r2SCAN gives B-segregated Ru(0001)/TiN(001) coincidence interface (lowest-energy interstitial site, 1 solute per 1.01 nm², 16:11 surface-cell coincidence, twist 4.3°, TiN strain 3.1% and -0.2%) (remark: not checked against measurements; an idealized interface, with no sites tried inside the TiN) a segregation energy from an interstitial site in bulk Ru (negative if bound) of -1.57 eV.